Relaxed structures from a DFT study of S substituting for Mo at the coincidence interface of tetragonal MoSi2(110) with N-terminated WC-type TaN(0001)

They can include metastable forms and reference structures, such as a clean host or a free molecule. Learned potentials proposed many of the starting structures, and made any amorphous part.

A periodic cell (Mo25N36SSi52Ta27), relaxed in r2SCAN with the first 30 atoms held:
141
Lattice="9.0347 0 0 4.4959 7.8367 0 0.5034 -0.3891 24.8409" pbc="T T T"
Ta 1.524 0.861 20.766
Ta 4.496 0.863 20.803
Ta 2.999 3.505 20.783
Ta 9.02 3.482 20.843
Ta 4.472 6.081 20.781
Ta 7.511 6.122 20.767
Ta 10.539 6.083 20.791
Ta 7.519 0.87 20.866
Ta 6.007 3.479 20.857
N 9.16 1.657 22.003
N 10.509 4.342 21.984
N 4.483 4.357 21.986
N 7.504 4.51 22
N 12.018 6.946 21.991
N 2.969 1.717 22.114
N 5.902 1.678 22.077
N 5.995 6.963 22.062
N 8.972 6.95 22.118
Mo 2.975 -0.02 23.654
Si 9.589 1.343 23.716
Si 7.448 5.036 23.714
Si 5.285 6.551 23.707
Si 5.327 1.342 23.775
Si 2.987 2.552 23.764
Si 9.707 6.548 23.767
Mo 9.79 3.927 23.936
Mo 7.496 -0.088 23.971
Mo 5.165 3.935 23.969
Si 11.974 5.192 24.121
Si 7.537 2.621 24.21
Si 3.563 1.007 1.239
Si 5.867 7.573 1.179
Si 8.123 0.989 1.299
Mo 5.828 2.318 1.341
Mo 10.371 2.329 1.263
Si 3.597 3.631 1.299
Si 10.338 4.93 1.346
Si 5.816 4.969 1.299
Mo 8.098 6.254 1.261
Mo 12.627 6.256 1.348
Si 10.352 7.567 1.299
Si 8.133 3.654 1.402
Mo 2.46 0.371 3.537
Si 9.255 1.68 3.546
Si 2.438 2.969 3.537
Si 6.973 5.613 3.543
Si 9.198 6.897 3.532
Mo 6.976 0.378 3.565
Si 4.715 1.679 3.573
Si 6.948 2.972 3.575
Mo 4.711 4.286 3.569
Mo 9.229 4.293 3.566
Si 11.507 5.612 3.561
Si 4.698 6.901 3.56
Si 3.56 1.015 5.816
Si 8.09 1.02 5.813
Mo 5.833 2.329 5.825
Mo 10.355 2.332 5.805
Si 3.587 3.647 5.822
Si 8.103 3.642 5.812
Si 5.811 4.938 5.822
Si 10.348 4.94 5.821
Mo 8.084 6.25 5.8
Mo 12.606 6.256 5.822
Si 5.835 7.564 5.818
Si 10.356 7.566 5.803
Mo 9.219 4.284 8.045
Si 6.968 5.612 8.048
Si 9.21 6.888 8.021
Mo 2.445 0.377 8.073
Mo 6.97 0.381 8.08
Si 4.688 1.69 8.079
Si 9.234 1.672 8.063
Si 2.418 2.97 8.082
Si 6.953 2.997 8.081
Mo 4.687 4.298 8.1
Si 11.491 5.611 8.102
Si 4.698 6.912 8.137
Si 5.655 -0.119 10.209
Mo 8.111 6.23 10.232
Si 8.098 1.157 10.307
Mo 10.32 2.326 10.326
Mo 5.801 2.407 10.258
Si 8.113 3.663 10.329
Si 10.29 4.885 10.287
Si 5.946 5.008 10.294
Mo 12.668 6.196 10.31
Si 3.5 1.02 10.382
Si 3.436 3.579 10.353
Si 5.907 7.524 10.509
S 11.166 6.893 11.973
Si 4.711 4.296 12.086
Si 6.571 1.456 12.275
Mo 8.793 0.109 12.528
Si 8.106 5.827 12.665
Si 10.606 2.661 12.836
N 2.86 1.844 13.794
N 9.163 1.824 13.783
N 10.556 4.185 13.787
N 4.567 4.339 13.802
N 7.589 4.499 13.765
N 8.954 6.858 13.821
N 6.043 1.723 13.861
N 5.968 7.01 13.851
N 12.159 7.012 14.009
Ta 4.476 0.852 15.007
Ta 6.064 3.483 15.034
Ta 10.531 6.066 15.041
Ta 1.518 0.82 15.065
Ta 7.552 0.904 15.119
Ta 3.058 3.491 15.071
Ta 8.995 3.53 15.055
Ta 4.538 6.066 15.073
Ta 7.479 6.134 15.144
N 3.025 1.737 16.517
N 6.023 1.734 16.519
N 4.539 4.345 16.523
N 7.526 4.356 16.537
N 10.527 4.352 16.507
N 9.027 6.971 16.519
N 9.027 1.742 16.558
N 5.985 6.966 16.571
N 12.02 6.965 16.568
Ta 1.504 0.875 17.938
Ta 4.52 0.871 17.925
Ta 3.012 3.478 17.925
Ta 6.02 3.477 17.94
Ta 9.026 3.482 17.943
Ta 4.496 6.091 17.941
Ta 10.524 6.098 17.927
Ta 7.524 0.869 17.965
Ta 7.514 6.098 17.952
N 3.014 1.753 19.337
N 4.51 4.347 19.33
N 10.527 4.353 19.33
N 5.992 6.964 19.334
N 9.031 6.968 19.342
N 12.021 6.964 19.34
N 6.012 1.741 19.376
N 9.036 1.745 19.36
N 7.517 4.353 19.356

A periodic cell (Mo25N36SSi52Ta27), relaxed in r2SCAN with the first 30 atoms held:
141
Lattice="9.0347 0 0 4.4959 7.8367 0 0.5034 -0.3891 24.8409" pbc="T T T"
Ta 1.524 0.861 20.766
Ta 4.496 0.863 20.803
Ta 2.999 3.505 20.783
Ta 9.02 3.482 20.843
Ta 4.472 6.081 20.781
Ta 7.511 6.122 20.767
Ta 10.539 6.083 20.791
Ta 7.519 0.87 20.866
Ta 6.007 3.479 20.857
N 9.16 1.657 22.003
N 10.509 4.342 21.984
N 4.483 4.357 21.986
N 7.504 4.51 22
N 12.018 6.946 21.991
N 2.969 1.717 22.114
N 5.902 1.678 22.077
N 5.995 6.963 22.062
N 8.972 6.95 22.118
Mo 2.975 -0.02 23.654
Si 9.589 1.343 23.716
Si 7.448 5.036 23.714
Si 5.285 6.551 23.707
Si 5.327 1.342 23.775
Si 2.987 2.552 23.764
Si 9.707 6.548 23.767
Mo 9.79 3.927 23.936
Mo 7.496 -0.088 23.971
Mo 5.165 3.935 23.969
Si 11.974 5.192 24.121
Si 7.537 2.621 24.21
Si 3.56 1.023 1.233
Si 5.863 7.588 1.174
Si 8.119 1.004 1.295
Mo 5.824 2.334 1.336
Mo 10.367 2.345 1.256
Si 3.594 3.646 1.296
Si 10.334 4.946 1.343
Si 5.814 4.984 1.293
Mo 8.095 6.27 1.255
Mo 12.625 6.271 1.341
Si 10.348 7.581 1.295
Si 8.129 3.671 1.399
Mo 2.454 0.401 3.525
Si 9.247 1.709 3.534
Si 2.433 3 3.528
Si 6.968 5.643 3.536
Si 9.192 6.925 3.528
Mo 6.969 0.406 3.555
Si 4.711 1.709 3.562
Si 6.945 3.003 3.572
Mo 4.707 4.316 3.559
Mo 9.222 4.322 3.558
Si 11.499 5.64 3.553
Si 4.692 6.93 3.551
Si 3.558 1.06 5.789
Si 8.079 1.06 5.796
Mo 5.83 2.371 5.81
Mo 10.345 2.378 5.786
Si 3.581 3.692 5.807
Si 8.097 3.69 5.818
Si 5.809 4.981 5.808
Si 10.335 4.984 5.818
Mo 8.079 6.293 5.791
Mo 12.593 6.298 5.807
Si 5.824 7.605 5.799
Si 10.344 7.606 5.799
Mo 2.439 0.425 8.021
Si 9.225 1.725 8.034
Si 2.404 3.027 8.036
Si 9.19 6.948 8.031
Mo 6.951 0.438 8.068
Si 4.675 1.751 8.075
Si 6.943 3.057 8.065
Mo 4.691 4.351 8.063
Mo 9.202 4.354 8.062
Si 11.46 5.649 8.11
Si 6.965 5.671 8.061
Si 4.671 6.952 8.085
Si 5.662 -0.109 10.203
Mo 10.32 2.38 10.237
Si 3.428 3.646 10.247
Si 8.015 1.334 10.252
Mo 5.743 2.475 10.259
Si 5.914 5.099 10.31
Mo 12.617 6.192 10.259
Mo 8.07 6.334 10.296
Si 5.863 7.658 10.288
Si 3.477 1.086 10.354
Si 8.112 3.766 10.357
Si 10.324 4.925 10.453
S 8.192 -0.002 11.933
Si 4.705 4.272 12.062
Si 6.038 1.223 12.256
Mo 10.685 6.553 12.34
Si 10.521 2.564 12.837
Si 7.517 6.027 12.762
N 2.852 1.816 13.795
N 10.542 4.16 13.78
N 4.559 4.328 13.775
N 7.532 4.501 13.822
N 6.179 6.833 13.815
N 9.003 6.85 13.808
N 6.069 1.706 13.874
N 9.227 1.835 13.879
N 11.934 6.818 13.955
Ta 1.533 0.728 15.023
Ta 4.486 0.853 15.043
Ta 6.047 3.45 15.045
Ta 3.083 3.477 15.043
Ta 8.948 3.516 15.035
Ta 4.521 6.082 15.02
Ta 7.588 0.847 15.087
Ta 10.494 6.008 15.115
Ta 7.556 6.085 15.227
N 3.017 1.715 16.506
N 6.031 1.708 16.517
N 4.532 4.34 16.503
N 10.527 4.316 16.527
N 9.019 1.714 16.555
N 7.515 4.324 16.573
N 6.003 6.943 16.564
N 9.043 6.971 16.565
N 12.034 6.957 16.554
Ta 1.503 0.861 17.927
Ta 4.524 0.863 17.938
Ta 3.01 3.466 17.92
Ta 6.016 3.462 17.945
Ta 9.026 3.458 17.947
Ta 4.501 6.082 17.925
Ta 7.53 0.855 17.953
Ta 7.515 6.082 17.979
Ta 10.532 6.084 17.953
N 3.011 1.747 19.336
N 4.507 4.345 19.327
N 10.528 4.338 19.334
N 5.987 6.956 19.332
N 12.029 6.955 19.339
N 6.016 1.732 19.378
N 9.037 1.734 19.357
N 7.519 4.339 19.364
N 9.034 6.962 19.355

A periodic cell (Mo25N36SSi52Ta27), relaxed in r2SCAN with the first 30 atoms held:
141
Lattice="9.0347 0 0 4.4959 7.8367 0 0.5034 -0.3891 24.8409" pbc="T T T"
Ta 1.524 0.861 20.766
Ta 4.496 0.863 20.803
Ta 2.999 3.505 20.783
Ta 9.02 3.482 20.843
Ta 4.472 6.081 20.781
Ta 7.511 6.122 20.767
Ta 10.539 6.083 20.791
Ta 7.519 0.87 20.866
Ta 6.007 3.479 20.857
N 9.16 1.657 22.003
N 10.509 4.342 21.984
N 4.483 4.357 21.986
N 7.504 4.51 22
N 12.018 6.946 21.991
N 2.969 1.717 22.114
N 5.902 1.678 22.077
N 5.995 6.963 22.062
N 8.972 6.95 22.118
Mo 2.975 -0.02 23.654
Si 9.589 1.343 23.716
Si 7.448 5.036 23.714
Si 5.285 6.551 23.707
Si 5.327 1.342 23.775
Si 2.987 2.552 23.764
Si 9.707 6.548 23.767
Mo 9.79 3.927 23.936
Mo 7.496 -0.088 23.971
Mo 5.165 3.935 23.969
Si 11.974 5.192 24.121
Si 7.537 2.621 24.21
Si 3.543 1.028 1.239
Si 5.848 7.593 1.177
Si 8.102 1.008 1.302
Mo 5.809 2.339 1.342
Mo 10.351 2.349 1.269
Si 3.579 3.65 1.298
Si 5.798 4.988 1.299
Si 10.317 4.95 1.345
Mo 8.079 6.276 1.267
Si 10.334 7.587 1.298
Si 8.113 3.677 1.405
Mo 12.607 6.275 1.352
Mo 2.423 0.407 3.548
Si 9.216 1.716 3.543
Si 2.399 3.005 3.537
Si 6.941 5.653 3.544
Si 9.162 6.935 3.534
Mo 6.937 0.418 3.571
Si 4.68 1.717 3.574
Si 6.912 3.01 3.581
Mo 4.677 4.321 3.57
Mo 9.193 4.331 3.577
Si 11.469 5.65 3.558
Si 4.661 6.939 3.558
Si 3.499 1.063 5.814
Si 8.036 1.074 5.818
Mo 5.78 2.385 5.841
Mo 10.298 2.383 5.814
Si 3.528 3.703 5.802
Si 8.061 3.704 5.825
Si 5.765 4.998 5.804
Si 10.296 5.001 5.838
Mo 8.037 6.306 5.817
Mo 12.55 6.311 5.815
Si 5.774 7.616 5.828
Si 10.298 7.617 5.813
Si 2.345 3.049 8.046
Si 6.9 5.69 8.048
Mo 2.338 0.418 8.108
Mo 6.891 0.457 8.088
Si 4.612 1.75 8.075
Si 9.152 1.735 8.089
Si 6.898 3.07 8.077
Mo 4.63 4.362 8.055
Mo 9.185 4.377 8.1
Si 11.458 5.698 8.103
Si 4.572 6.942 8.112
Si 9.148 6.968 8.076
Si 3.435 3.566 10.233
Si 5.642 -0.103 10.278
Si 7.982 1.197 10.315
Mo 10.281 2.417 10.315
Mo 5.699 2.488 10.263
Si 8.021 3.69 10.34
Si 5.924 4.994 10.251
Mo 7.983 6.324 10.306
Si 3.476 1.087 10.356
Si 10.075 4.875 10.496
Si 1.43 -0.119 10.557
S 3.724 5.742 11.432
Si 6.431 1.145 12.235
Si 4.857 4.02 12.18
Mo 8.729 0.088 12.339
Mo 10.656 6.444 12.251
Si 7.576 6.035 12.768
Si 10.582 2.598 12.853
N 10.57 4.196 13.742
N 6.068 1.692 13.839
N 2.892 1.81 13.771
N 9.209 1.755 13.762
N 4.605 4.273 13.843
N 7.56 4.498 13.807
N 6.172 6.844 13.764
N 9.01 6.853 13.78
N 12.067 6.938 13.853
Ta 1.566 0.769 15.05
Ta 4.519 0.842 15.01
Ta 9.008 3.499 15.037
Ta 4.562 6.056 15.036
Ta 7.602 0.862 15.087
Ta 6.101 3.438 15.054
Ta 3.077 3.47 15.068
Ta 10.566 6.032 15.072
Ta 7.571 6.081 15.219
N 3.038 1.713 16.506
N 6.054 1.704 16.514
N 9.068 1.72 16.532
N 4.56 4.331 16.515
N 10.549 4.326 16.513
N 12.058 6.949 16.529
N 9.078 6.962 16.539
N 7.552 4.322 16.562
N 6.025 6.937 16.555
Ta 1.523 0.855 17.928
Ta 4.543 0.858 17.929
Ta 7.549 0.854 17.95
Ta 3.028 3.465 17.924
Ta 6.038 3.46 17.947
Ta 9.048 3.461 17.941
Ta 4.519 6.078 17.925
Ta 10.55 6.083 17.936
Ta 7.536 6.08 17.972
N 3.022 1.743 19.336
N 4.519 4.342 19.329
N 10.538 4.342 19.331
N 5.999 6.953 19.332
N 9.044 6.962 19.348
N 12.037 6.954 19.335
N 6.025 1.73 19.375
N 9.047 1.733 19.355
N 7.531 4.34 19.362

A slab (Mo25N36SSi52Ta27), relaxed in r2SCAN with the first 30 atoms held:
141
Lattice="9.0347 0 0 4.4959 7.8367 0 0 0 36.56" pbc="T T F"
Ta 1.524 0.861 13.285
Ta 4.496 0.863 13.322
Ta 2.999 3.505 13.303
Ta 4.472 6.081 13.3
Ta 7.511 6.122 13.287
Ta 10.539 6.083 13.31
Ta 7.519 0.87 13.385
Ta 6.007 3.479 13.376
Ta 9.02 3.482 13.363
N 9.16 1.657 14.522
N 10.509 4.342 14.503
N 4.483 4.357 14.505
N 7.504 4.51 14.52
N 12.018 6.946 14.511
N 2.969 1.717 14.634
N 5.902 1.678 14.597
N 5.995 6.963 14.581
N 8.972 6.95 14.637
Si 9.589 1.343 16.235
Si 7.448 5.036 16.233
Si 5.285 6.551 16.226
Mo 7.471 7.817 16.174
Si 5.327 1.342 16.294
Si 2.987 2.552 16.283
Si 9.707 6.548 16.286
Mo 5.165 3.935 16.488
Mo 9.79 3.927 16.455
Mo 11.992 7.749 16.491
Si 11.974 5.192 16.64
Si 7.537 2.621 16.73
N 3.018 1.75 6.503
N 6.027 1.748 6.52
N 9.043 1.748 6.514
N 4.517 4.361 6.507
N 7.527 4.364 6.513
N 10.538 4.361 6.506
N 6.013 6.973 6.497
N 9.027 6.974 6.504
N 12.038 6.975 6.509
Ta 1.507 0.871 7.495
Ta 4.515 0.872 7.505
Ta 7.528 0.877 7.516
Ta 3.004 3.484 7.493
Ta 6.018 3.485 7.514
Ta 9.023 3.484 7.51
Ta 4.505 6.1 7.492
Ta 7.513 6.101 7.496
Ta 10.524 6.1 7.495
N 3.004 1.74 9.08
N 6.017 1.742 9.1
N 9.018 1.742 9.092
N 4.506 4.349 9.082
N 7.51 4.347 9.091
N 10.519 4.351 9.08
N 5.998 6.965 9.075
N 9.011 6.968 9.081
N 12.021 6.973 9.084
Ta 1.5 0.871 10.449
Ta 2.999 3.482 10.449
Ta 4.496 6.095 10.448
Ta 7.509 6.096 10.45
Ta 4.512 0.871 10.463
Ta 7.522 0.872 10.477
Ta 6.011 3.482 10.474
Ta 9.019 3.482 10.466
Ta 10.52 6.096 10.451
N 5.99 6.96 11.848
N 6.012 1.74 11.904
N 9.031 1.742 11.881
N 3.007 1.754 11.862
N 4.5 4.353 11.856
N 7.516 4.359 11.879
N 10.523 4.353 11.856
N 9.024 6.963 11.864
N 12.022 6.965 11.859
Si 6.376 7.183 18.543
Si 4.073 0.616 18.607
Mo 1.847 1.938 18.632
Mo 8.608 5.864 18.633
Si 8.631 0.599 18.666
Mo 6.338 1.929 18.708
Si 4.108 3.241 18.666
Si 10.847 4.54 18.711
Si 6.326 4.578 18.666
Mo 4.102 5.865 18.713
Si 10.861 7.177 18.666
Si 8.643 3.264 18.769
Si 5.233 1.288 20.943
Si 9.77 1.289 20.916
Si 2.954 2.579 20.906
Si 7.465 2.583 20.947
Mo 5.227 3.895 20.941
Mo 9.745 3.902 20.941
Si 7.489 5.222 20.919
Si 12.019 5.22 20.93
Si 5.213 6.508 20.929
Si 9.714 6.505 20.91
Mo 7.472 7.818 20.913
Mo 11.985 7.823 20.936
Si 4.089 0.628 23.177
Si 8.61 0.628 23.179
Mo 1.835 1.946 23.188
Mo 6.36 1.936 23.197
Si 4.109 3.255 23.193
Si 8.621 3.251 23.191
Si 6.341 4.545 23.21
Si 10.864 4.545 23.208
Mo 8.611 5.85 23.19
Mo 4.091 5.864 23.189
Si 6.356 7.168 23.184
Si 10.877 7.173 23.197
Si 9.749 1.281 25.433
Mo 5.222 3.913 25.447
Si 9.708 6.506 25.431
Mo 7.475 7.811 25.416
Si 5.225 1.307 25.462
Si 2.969 2.584 25.474
Si 7.476 2.595 25.466
Mo 9.737 3.906 25.482
Si 3.004 5.226 25.471
Si 7.486 5.206 25.484
Si 5.215 6.508 25.47
Mo 11.982 7.822 25.462
Mo 1.839 1.88 27.612
Mo 6.355 1.965 27.636
Si 10.93 4.479 27.59
Si 10.74 7.266 27.605
Si 4.044 0.624 27.716
Si 6.352 4.578 27.732
Mo 4.117 5.836 27.73
Mo 8.662 5.86 27.7
Si 6.422 7.141 27.675
Si 8.634 0.67 27.797
Si 8.58 3.184 27.804
Si 4.159 3.175 27.867
Si 2.279 3.204 29.631
Mo 11.047 5.873 29.578
Si 6.551 0.582 29.683
Si 9.047 4.395 29.803
S 13.119 7.298 29.822
Si 4.294 4.403 30.01

A slab (Mo25N36SSi52Ta27), relaxed in r2SCAN with the first 30 atoms held:
141
Lattice="9.0347 0 0 4.4959 7.8367 0 0 0 36.56" pbc="T T F"
Ta 1.524 0.861 13.285
Ta 4.496 0.863 13.322
Ta 2.999 3.505 13.303
Ta 4.472 6.081 13.3
Ta 7.511 6.122 13.287
Ta 10.539 6.083 13.31
Ta 7.519 0.87 13.385
Ta 6.007 3.479 13.376
Ta 9.02 3.482 13.363
N 9.16 1.657 14.522
N 10.509 4.342 14.503
N 4.483 4.357 14.505
N 7.504 4.51 14.52
N 12.018 6.946 14.511
N 2.969 1.717 14.634
N 5.902 1.678 14.597
N 5.995 6.963 14.581
N 8.972 6.95 14.637
Si 9.589 1.343 16.235
Si 7.448 5.036 16.233
Si 5.285 6.551 16.226
Mo 7.471 7.817 16.174
Si 5.327 1.342 16.294
Si 2.987 2.552 16.283
Si 9.707 6.548 16.286
Mo 5.165 3.935 16.488
Mo 9.79 3.927 16.455
Mo 11.992 7.749 16.491
Si 11.974 5.192 16.64
Si 7.537 2.621 16.73
N 6.027 1.749 6.52
N 9.043 1.748 6.514
N 3.018 1.75 6.503
N 4.517 4.361 6.507
N 7.527 4.364 6.513
N 10.538 4.361 6.506
N 6.013 6.973 6.498
N 9.027 6.974 6.504
N 12.038 6.976 6.509
Ta 1.507 0.871 7.495
Ta 4.515 0.873 7.505
Ta 7.528 0.877 7.516
Ta 3.004 3.484 7.493
Ta 6.018 3.485 7.514
Ta 9.023 3.484 7.51
Ta 4.505 6.1 7.492
Ta 7.513 6.101 7.496
Ta 10.524 6.1 7.495
N 3.004 1.74 9.08
N 6.017 1.742 9.1
N 9.018 1.742 9.092
N 4.506 4.349 9.082
N 7.51 4.347 9.091
N 10.519 4.351 9.08
N 5.998 6.965 9.075
N 9.011 6.968 9.081
N 12.021 6.973 9.084
Ta 1.5 0.871 10.449
Ta 2.999 3.482 10.449
Ta 4.496 6.095 10.448
Ta 7.509 6.096 10.45
Ta 4.512 0.871 10.463
Ta 7.522 0.872 10.477
Ta 6.011 3.482 10.474
Ta 9.019 3.482 10.466
Ta 10.52 6.096 10.451
N 5.99 6.96 11.848
N 6.012 1.74 11.904
N 9.031 1.742 11.881
N 3.007 1.754 11.862
N 4.5 4.353 11.856
N 7.516 4.359 11.879
N 10.523 4.353 11.855
N 9.024 6.963 11.864
N 12.022 6.965 11.859
Si 6.377 7.183 18.545
Si 4.073 0.616 18.607
Mo 1.847 1.939 18.631
Mo 8.608 5.863 18.63
Si 8.633 0.6 18.665
Mo 6.338 1.928 18.707
Si 4.108 3.241 18.666
Si 10.848 4.54 18.711
Si 6.327 4.578 18.666
Mo 4.103 5.866 18.712
Si 10.862 7.177 18.666
Si 8.643 3.263 18.769
Si 5.229 1.286 20.943
Si 9.771 1.288 20.921
Si 2.955 2.578 20.91
Si 7.464 2.58 20.946
Mo 5.228 3.895 20.939
Mo 9.744 3.902 20.936
Si 7.49 5.222 20.921
Si 12.024 5.22 20.931
Si 5.217 6.511 20.927
Si 9.713 6.505 20.904
Mo 7.473 7.816 20.91
Mo 11.988 7.823 20.936
Si 4.087 0.625 23.199
Si 8.611 0.624 23.199
Mo 1.845 1.939 23.18
Mo 6.351 1.937 23.193
Si 4.108 3.251 23.2
Si 8.626 3.252 23.18
Si 6.337 4.547 23.204
Si 10.873 4.55 23.191
Mo 4.097 5.861 23.19
Mo 8.609 5.862 23.189
Si 6.36 7.172 23.193
Si 10.87 7.169 23.175
Si 9.769 1.297 25.44
Si 7.442 2.573 25.42
Mo 9.758 3.896 25.416
Mo 11.99 7.816 25.427
Si 5.23 1.275 25.492
Si 2.968 2.586 25.49
Mo 5.229 3.891 25.467
Si 3.007 5.227 25.451
Si 7.505 5.221 25.452
Si 5.221 6.503 25.508
Si 9.743 6.509 25.473
Mo 7.464 7.822 25.465
Si 8.531 3.321 27.507
Si 8.603 0.615 27.551
Si 10.928 4.561 27.586
Mo 8.682 5.829 27.633
Si 4.059 0.64 27.737
Mo 1.746 1.995 27.709
Mo 6.357 1.978 27.678
Si 6.368 4.615 27.721
Mo 4.125 5.795 27.7
Si 4.042 3.181 27.845
Si 6.479 7.095 27.808
Si 10.791 7.254 27.97
Si 8.203 1.999 29.505
Si 9.513 4.088 29.592
Si 5.37 3.779 29.683
Mo 5.086 7.793 29.66
S 12.053 6.636 29.76
Si 1.604 2.12 30.294

A slab (Mo25N36SSi52Ta27), relaxed in r2SCAN with the first 30 atoms held:
141
Lattice="9.0347 0 0 4.4959 7.8367 0 0 0 36.56" pbc="T T F"
Ta 1.524 0.861 13.285
Ta 4.496 0.863 13.322
Ta 2.999 3.505 13.303
Ta 4.472 6.081 13.3
Ta 7.511 6.122 13.287
Ta 10.539 6.083 13.31
Ta 7.519 0.87 13.385
Ta 6.007 3.479 13.376
Ta 9.02 3.482 13.363
N 9.16 1.657 14.522
N 10.509 4.342 14.503
N 4.483 4.357 14.505
N 7.504 4.51 14.52
N 12.018 6.946 14.511
N 2.969 1.717 14.634
N 5.902 1.678 14.597
N 5.995 6.963 14.581
N 8.972 6.95 14.637
Si 9.589 1.343 16.235
Si 7.448 5.036 16.233
Si 5.285 6.551 16.226
Mo 7.471 7.817 16.174
Si 5.327 1.342 16.294
Si 2.987 2.552 16.283
Si 9.707 6.548 16.286
Mo 5.165 3.935 16.488
Mo 9.79 3.927 16.455
Mo 11.992 7.749 16.491
Si 11.974 5.192 16.64
Si 7.537 2.621 16.73
N 6.027 1.749 6.52
N 9.043 1.748 6.514
N 3.018 1.75 6.503
N 4.517 4.361 6.507
N 7.527 4.364 6.513
N 10.538 4.361 6.506
N 6.013 6.973 6.498
N 9.027 6.974 6.504
N 12.038 6.976 6.509
Ta 1.507 0.871 7.495
Ta 4.515 0.873 7.505
Ta 7.528 0.877 7.516
Ta 3.004 3.484 7.493
Ta 6.018 3.485 7.514
Ta 9.023 3.484 7.51
Ta 4.505 6.1 7.492
Ta 7.513 6.101 7.496
Ta 10.524 6.1 7.495
N 3.004 1.74 9.08
N 6.017 1.742 9.1
N 9.018 1.742 9.092
N 4.506 4.349 9.082
N 7.51 4.347 9.091
N 10.519 4.351 9.08
N 5.998 6.965 9.075
N 9.011 6.968 9.081
N 12.021 6.973 9.084
Ta 1.5 0.871 10.449
Ta 2.999 3.482 10.449
Ta 4.496 6.095 10.448
Ta 7.509 6.096 10.45
Ta 4.512 0.871 10.463
Ta 7.522 0.872 10.477
Ta 6.011 3.482 10.474
Ta 9.019 3.482 10.466
Ta 10.52 6.096 10.451
N 5.99 6.96 11.848
N 6.012 1.74 11.904
N 9.031 1.742 11.881
N 3.007 1.754 11.862
N 4.5 4.353 11.856
N 7.516 4.359 11.88
N 10.523 4.353 11.855
N 9.024 6.963 11.864
N 12.022 6.965 11.859
Si 6.377 7.183 18.542
Si 4.074 0.617 18.604
Mo 1.847 1.939 18.634
Mo 8.608 5.863 18.635
Si 8.631 0.6 18.665
Mo 6.339 1.929 18.71
Si 4.108 3.241 18.665
Si 10.847 4.539 18.711
Si 6.327 4.578 18.665
Mo 4.102 5.865 18.714
Si 10.862 7.177 18.665
Si 8.643 3.263 18.769
Si 5.232 1.288 20.942
Si 9.771 1.289 20.913
Si 2.955 2.579 20.908
Si 7.465 2.582 20.948
Mo 5.228 3.895 20.941
Mo 9.743 3.901 20.944
Si 7.491 5.222 20.92
Si 12.019 5.219 20.927
Si 5.215 6.51 20.925
Si 9.713 6.505 20.907
Mo 7.472 7.817 20.914
Mo 11.986 7.823 20.938
Si 4.089 0.626 23.183
Si 8.613 0.632 23.175
Mo 1.842 1.944 23.189
Mo 6.357 1.936 23.201
Si 4.11 3.253 23.193
Si 8.623 3.252 23.196
Si 6.342 4.545 23.203
Si 10.859 4.546 23.206
Mo 4.092 5.863 23.183
Mo 8.608 5.856 23.198
Si 6.361 7.171 23.185
Si 10.868 7.17 23.185
Si 9.751 1.288 25.44
Mo 5.229 3.91 25.45
Si 2.995 5.221 25.444
Si 5.206 6.519 25.438
Mo 11.986 7.83 25.432
Si 5.229 1.302 25.483
Si 2.953 2.575 25.466
Si 7.456 2.6 25.47
Mo 9.737 3.895 25.477
Si 7.504 5.201 25.481
Si 9.723 6.511 25.471
Mo 7.471 7.816 25.452
Si 8.489 0.812 27.626
Si 10.952 4.485 27.598
Mo 4.129 5.827 27.629
Si 6.472 6.929 27.604
Mo 1.79 1.92 27.662
Mo 6.302 1.935 27.653
Si 4.097 3.214 27.747
Mo 8.69 5.859 27.698
Si 10.923 7.182 27.653
Si 4.003 0.688 27.79
Si 8.557 3.246 27.83
Si 6.338 4.508 27.796
S 5.247 7.817 29.21
Si 5.268 0.007 29.627
Si 2.41 3.266 29.678
Mo 11.104 5.739 29.655
Si 4.566 4.382 29.819
Si 9.071 4.441 29.857
